Computed values

We ran r2SCAN+SOC on electrons in Ca2(C2O4)Cl2·2H2O [C2/m] and found that its thermopower S with 1e+18 carriers/cm³ at 900 K is -774 μV K⁻¹, its thermopower S with 1e+19 carriers/cm³ at 900 K is -576 μV K⁻¹, its thermopower S with 1e+20 carriers/cm³ at 900 K is -377 μV K⁻¹ and its thermopower S with 1e+21 carriers/cm³ at 900 K is -175 μV K⁻¹.
We ran r2SCAN+SOC on electrons in SrGeO4H2 [I-42d] and found that its thermopower S with 1e+18 carriers/cm³ at 900 K is -529 μV K⁻¹, its thermopower S with 1e+19 carriers/cm³ at 900 K is -332 μV K⁻¹ and its thermopower S with 1e+20 carriers/cm³ at 900 K is -151 μV K⁻¹.
We ran r2SCAN+SOC on electrons in LaHBr2 [P6_3/mmc, #194] (remark: The electrons are so heavy that they may hop rather than move in bands, which the calculation assumes) and found that its thermopower S with 1e+18 carriers/cm³ at 900 K is -922 μV K⁻¹, its thermopower S with 1e+19 carriers/cm³ at 900 K is -723 μV K⁻¹, its thermopower S with 1e+20 carriers/cm³ at 900 K is -525 μV K⁻¹ and its thermopower S with 1e+21 carriers/cm³ at 900 K is -328 μV K⁻¹.
When holes in KBPO4F [Cc, #9] is calculated with HSE06+SOC (remark: The holes are so heavy that they may hop rather than move in bands, which the calculation assumes), the thermopower S with 1e+18 carriers/cm³ at 900 K is 896 μV K⁻¹, the thermopower S with 1e+19 carriers/cm³ at 900 K is 698 μV K⁻¹, the thermopower S with 1e+20 carriers/cm³ at 900 K is 500 μV K⁻¹ and the thermopower S with 1e+21 carriers/cm³ at 900 K is 301 μV K⁻¹.
We ran r2SCAN+SOC on electrons in Au3P11 [Cm, #8] (remark: The undoped crystal's own electrons and holes change the coefficient by 10 μV/K or more up to 10¹⁸ per cm³ at 600 K and up to 10¹⁹ at 900 K, and the second set's often at heavier doping and lower temperature too. Those values hang on the gap, and on giving electrons and holes the same relaxation time. r2SCAN usually makes a gap too narrow. HSE06 gives these bands a gap of 1.06 eV) and found that its thermopower S with 1e+18 carriers/cm³ at 900 K is -45 μV K⁻¹, its thermopower S with 1e+19 carriers/cm³ at 900 K is -449 μV K⁻¹, its thermopower S with 1e+20 carriers/cm³ at 900 K is -296 μV K⁻¹ and its thermopower S with 1e+21 carriers/cm³ at 900 K is -114 μV K⁻¹.
We ran HSE06+SOC on holes in ordered InSb0.5P0.5 [I-42d, #122] and found that its thermopower S with 1e+18 carriers/cm³ at 900 K is 486 μV K⁻¹, its thermopower S with 1e+19 carriers/cm³ at 900 K is 410 μV K⁻¹, its thermopower S with 1e+20 carriers/cm³ at 900 K is 230 μV K⁻¹ and its thermopower S with 1e+21 carriers/cm³ at 900 K is 98 μV K⁻¹.
We ran HSE06 on electrons in KPrPdO3 [C2/m, #12] and found that its thermopower S with 1e+18 carriers/cm³ at 900 K is -711 μV K⁻¹, its thermopower S with 1e+19 carriers/cm³ at 900 K is -512 μV K⁻¹, its thermopower S with 1e+20 carriers/cm³ at 900 K is -314 μV K⁻¹ and its thermopower S with 1e+21 carriers/cm³ at 900 K is -120 μV K⁻¹.
When holes in L12 scandium trialuminide [Pm-3m, #221] is calculated with r2SCAN+SOC (remark: The undoped crystal's own electrons and holes change the coefficient by 10 μV/K or more up to 10²¹ per cm³ at 300 K, up to 10²¹ at 600 K and up to 10²¹ at 900 K, and the second set's often at heavier doping and lower temperature too. Those values hang on the overlap, and on giving electrons and holes the same relaxation time. r2SCAN can close a real gap. HSE06 gives these bands no gap), the thermopower S with 1e+18 carriers/cm³ at 900 K is 2 μV K⁻¹, the thermopower S with 1e+19 carriers/cm³ at 900 K is 2 μV K⁻¹, the thermopower S with 1e+20 carriers/cm³ at 900 K is 2 μV K⁻¹ and the thermopower S with 1e+21 carriers/cm³ at 900 K is 2 μV K⁻¹.
We ran HSE06 on electrons in barium neodymium niobate [Fm-3m, #225] and found that its thermopower S with 1e+18 carriers/cm³ at 900 K is -760 μV K⁻¹, its thermopower S with 1e+19 carriers/cm³ at 900 K is -562 μV K⁻¹, its thermopower S with 1e+20 carriers/cm³ at 900 K is -364 μV K⁻¹ and its thermopower S with 1e+21 carriers/cm³ at 900 K is -167 μV K⁻¹.
We ran HSE06+SOC on electrons in La2MgZnS5 [Cmc2_1, #36] and found that its thermopower S with 1e+18 carriers/cm³ at 900 K is -580 μV K⁻¹, its thermopower S with 1e+19 carriers/cm³ at 900 K is -382 μV K⁻¹, its thermopower S with 1e+20 carriers/cm³ at 900 K is -193 μV K⁻¹ and its thermopower S with 1e+21 carriers/cm³ at 900 K is -49 μV K⁻¹.
We ran r2SCAN+SOC on holes in Ba2ZnO3 [C2/c] (remark: The holes are so heavy that they may hop rather than move in bands, which the calculation assumes) and found that its thermopower S with 1e+18 carriers/cm³ at 900 K is 875 μV K⁻¹, its thermopower S with 1e+19 carriers/cm³ at 900 K is 676 μV K⁻¹, its thermopower S with 1e+20 carriers/cm³ at 900 K is 478 μV K⁻¹ and its thermopower S with 1e+21 carriers/cm³ at 900 K is 280 μV K⁻¹.
When holes in MgGaRhO4 [Imma, #74] is calculated with HSE06+SOC, the thermopower S with 1e+18 carriers/cm³ at 900 K is 721 μV K⁻¹, the thermopower S with 1e+19 carriers/cm³ at 900 K is 523 μV K⁻¹, the thermopower S with 1e+20 carriers/cm³ at 900 K is 327 μV K⁻¹ and the thermopower S with 1e+21 carriers/cm³ at 900 K is 150 μV K⁻¹.